bare monoclinic HfO2(-111), surface Hf atom (bonded to 5 O, and to F of the adsorbate; 1.4 Å below the adsorbate-free surface's top heavy atom) beside reacted XeF2 (split into Xe (on Hf) and 2 × F (on Hf)), coverage 0.76 per nm² by HSE06 ΔSCF on r2SCAN+rVV10 geometries (remark: its lab check passed, but had no case like this; its calibration, in a metal, may not carry over; other products may be lower; less sure for a transition metal in a compound) → core-level Hf 4f7/2 binding energy (from the vacuum level of the adsorbate-free surface, calibrated to one measured line) 21.65 eV
hydroxylated α-cristobalite SiO₂(101) (single silanols, 4.9 OH/nm²), Hf atom (in C8H13HfO; bonded to O and 6 C, and to O of the surface) of the adsorbed product of the step O-H* + Hf(MeCp)2Me(OMe) → O-Hf(MeCp)Me(OMe)* + MeCpH, coverage 0.61 × 10¹⁴ cm⁻² by r2SCAN ΔSCF on r2SCAN+rVV10 geometries (remark: its lab check passed, but had no case like this; its calibration, in a metal, may not carry over; the product may have lower forms; less sure for a transition metal in a compound) → core-level Hf 4f7/2 binding energy (from the vacuum level of the adsorbate-free surface, calibrated to one measured line) 21.54 eV
4H-SiC(0001) surface functionalized with one OH at each top-layer Si site, Hf atom (bonded to 4 F, and to 3 O of the surface) of intact adsorbed HfF4, coverage 1.02 × 10¹⁴ cm⁻² by r2SCAN ΔSCF on r2SCAN+rVV10 geometries (remark: its lab check passed, but had no case like this; an idealized termination; its calibration, in a metal, may not carry over; less sure for a transition metal in a compound) → core-level Hf 4f7/2 binding energy (from the vacuum level of the adsorbate-free surface, calibrated to one measured line) 22.02 eV